{"compound": "PtSn3S6Se2", "space_group": "P3m1", "system": "P dopant on a Se site (next to 3 Pt), 1/6 substitution", "method": "r2SCAN+D3(BJ)", "a-axis lattice constant [Å]": 3.676, "c lattice constant [Å]": 23.21, "average distance from the impurity site to the 3 nearest atoms [Å]": 2.316, "per-atom volume change ΔV/V_0 [%]": -0.886}
{"compound": "PdZrGe", "space_group": "Pnma", "system": "Sn dopant on a Ge site, 1/8 substitution", "method": "r2SCAN+SOC", "remark": "doubtful: it includes the strain energy of another functional's geometry", "substitution energy E_sub [eV]": 0.87}
{"compound": "AuMoTi2", "space_group": "Fm-3m", "system": "neutral Au vacancy defect, calculated in a cell of 32 atoms", "method": "DFT-r2SCAN", "avg. 1NN radial relaxation around the defect (+ outward, − inward) [Å]": -0.134, "largest host-atom relaxation distance [Å]": 0.134}
{"compound": "CrTi2 (101)", "space_group": "I4/mmm", "system": "5.8 Å thick film", "method": "DFT-HSE06", "theoretical bandgap energy [eV]": 0.00}
{"compound": "Al5W2Ti", "space_group": "P4/mmm", "method": "DFT (LDA)", "density of electronic states g(E) within roughly 0.4 eV on either side of the Fermi level [states/eV per atom]": 0.636}
{"compound": "In3Au2Sb", "space_group": "P-4m2", "system": "Pb dopant on an In site (site 3 of 3), 8.33% Pb doping", "method": "DFT (LDA)", "density of electronic states g(E) within roughly 0.4 eV on either side of the Fermi level [states/eV per atom]": 0.381}
{"compound": "CuCs5Sb2 (11-20)", "space_group": "R-3m", "system": "6.3 Å thick film", "method": "DFT-PBEsol", "surface energy per unit area [J m⁻²]": 0.16}
{"compound": "AlTlPo2", "space_group": "I4/mcm", "method": "DFT-PBEsol", "heat of formation [eV/atom]": -0.23}
{"compound": "SnMo6Se8 Chevrel phase", "system": "neutral Se vacancy defect (3-fold site), 30-atom simulation cell, with respect to the elemental phases", "method": "SevenNet-l3i5 (machine-learned potential)", "E_form [eV]": 1.87}
{"compound": "VNb2Se4", "space_group": "C2/m", "method": "DFT-HSE06", "remark": "not the ground state", "net magnetization [μB per atom]": 0.35}
{"compound": "NiSc7I12", "space_group": "R-3", "system": "neutral Sc self-interstitial, calculated in a cell of 40 atoms", "method": "DFT-HSE06", "net spin magnetic moment per cell [μ_B]": 3, "maximum local spin moment [μ_B]": 0.712}
{"compound": "NaPSe3", "space_group": "C2/m", "system": "(110) surface, 12.0 Å film", "method": "WC", "E_vac − E_VBM [eV]": 5.52}
{"compound": "Sn2ZrS6", "space_group": "P-31m", "system": "2D form, layer count 2", "method": "r2SCAN+D3(BJ)", "electron effective mass [m₀]": 0.43}
{"compound": "zinc-blende ZnTe", "system": "Be dopant on a Zn site, 1/16 substitution", "method": "r2SCAN+D3(BJ)", "theoretical widest gap in the density of states around E_F [eV]": 2.007, "theoretical HOMO-LUMO energy gap ΔE_HL [eV]": 2.007, "experimental value": "undoped ZnTe (sphalerite, F-43m): band gap = 2.2 eV"}
{"compound": "RhPd", "system": "(11-20) film, about 10 Å thick", "method": "DFT-HSE06", "theoretical bandgap energy [eV]": 0.00}
{"compound": "Sc4SiTe3", "space_group": "I4/mmm", "system": "(100) surface, 11.4 Å film", "method": "DFT-PBEsol", "density of electronic states g(E) within roughly 0.2 eV on either side of the Fermi level [states/eV per atom]": 0.549}
{"compound": "HfFe5B2", "space_group": "Immm", "system": "Ni substituting for Fe (9-fold site), 1 in 15", "method": "DFT (LDA)", "density of electronic states g(E) within roughly 0.4 eV on either side of the Fermi level [states/eV per atom]": 0.846, "spin polarization near the Fermi level [%]": -24.10, "net spin magnetic moment per cell [μ_B]": 23.89, "maximum local spin moment [μ_B]": 1.836}
{"compound": "In8Te3Se3S2", "space_group": "Pm", "system": "neutral In-on-Te antisite defect (site 2 of 3), 32-atom simulation cell, with respect to the elemental phases", "method": "r2SCAN+D3(BJ)", "E_form [eV]": 2.46}
{"compound": "Ru5Co", "space_group": "P-3m1", "system": "Cu substituting for Co, 12.5% Cu", "method": "DFT-PBEsol", "a-axis lattice constant [Å]": 2.674, "c lattice constant [Å]": 25.03, "average distance from the impurity site to the 12 nearest atoms [Å]": 2.619, "per-atom volume change ΔV/V_0 [%]": 0.238}
{"compound": "AlGa3N2Sb2", "space_group": "P1", "system": "neutral N vacancy defect (site 2 of 4), 32-atom simulation cell, with respect to the elemental phases", "method": "BLYP", "remark": "doubtful: it includes the strain energy of another functional's geometry", "E_form [eV]": 1.34}
{"compound": "Sc3Mn2IrSn2Ge", "space_group": "Pm", "method": "N12", "heat of formation [eV/atom]": -0.58}
{"compound": "Ni3Co4 (110)", "space_group": "Immm", "system": "10.0 Å thick film", "method": "DFT-r2SCAN", "net magnetization [μB per atom]": 1.38}
{"compound": "Ni3Pt4Fe2", "space_group": "C2/m", "method": "DFT-PBEsol", "a-axis lattice constant [Å]": 8.191, "lattice parameter b [Å]": 3.755, "c lattice constant [Å]": 7.847, "crystallographic density D_x [g/cm^3]": 15.35, "nearest-neighbor distance averaged over all atoms [Å]": 2.564, "angle β between the conventional lattice vectors a and c [degrees]": 106.7}
{"compound": "AlLaGeO5", "space_group": "C2/c", "system": "H dopant on an O site (3-fold site), 1/20 substitution", "method": "r2SCAN-L", "remark": "doubtful: it includes the strain energy of another functional's geometry", "substitution energy E_sub [eV]": 6.09}
{"compound": "Cu2NbZr3 (110)", "space_group": "P4/mmm", "system": "9.3 Å thick film", "method": "DFT-r2SCAN", "nearest-neighbor distance averaged over all atoms [Å]": 2.688, "extent of the slab's atomic coordinates along the surface normal [Å]": 7.338, "minimum atomic pair distance r_min [Å]": 2.604}
{"compound": "ordered LiTe0.5S1.5 (010)", "space_group": "P2_1/c", "system": "5.7 Å thick film", "method": "DFT-r2SCAN", "E_vac − E_VBM [eV]": 5.13}
{"compound": "ZrHf4C2N3", "space_group": "I4mm", "system": "neutral C-on-N antisite defect (site 3 of 3), 50-atom simulation cell, with respect to the elemental phases", "method": "DFT-r2SCAN", "E_form [eV]": 1.18}
{"compound": "Au2CaBaAs2 (11-20)", "space_group": "P-3m1", "system": "8.9 Å thick film", "method": "HSEsol+SOC", "E_vac − E_VBM [eV]": 3.49}
{"compound": "Rb2TeCl6 (101)", "space_group": "I4/m", "system": "17.7 Å thick film", "method": "mBEEF", "theoretical direct band gap [eV]": 3.104}
{"compound": "Ni4SrO8", "space_group": "R-3m", "method": "DFT-r2SCAN", "a-axis lattice constant [Å]": 5.663, "c lattice constant [Å]": 17.86}
{"compound": "TaNb2B4", "space_group": "Immm", "method": "PBEsol+DMFT", "long-time d-shell moment in the paramagnet (maximum over sites) [μ_B]": 0.067, "maximum short-time (τ = 0) d-shell moment [μ_B]": 1.682, "quasiparticle mass enhancement": 1.046}
{"compound": "La5P4S (110)", "space_group": "I4/mmm", "system": "11.9 Å thick film", "method": "DFT-HSE06", "theoretical bandgap energy [eV]": 0.00}